Compound  System  Theory  Remark  Core-level C 1s binding-energy shift (relative to C bonded to 2 H and 2 C in gaseous EtCOOH) [eV]
(101)-oriented α-cristobalite SiO2 with surface concentrations of 2.4 × 10¹⁴ OSi(CH3)3/cm² and 2.4 × 10¹⁴ OH/cm²  C atom (in a molecule with no bond to the surface; bonded to 2 H and 2 C) of intact adsorbed EtCOOH, adsorbed at a surface density of 0.61 × 10¹⁴ per cm²  PBEsol ΔSCF on r2SCAN+rVV10 geometries  not checked against measurements; one of several forms of this termination; at best metastable, as a reacted form is lower  -1.05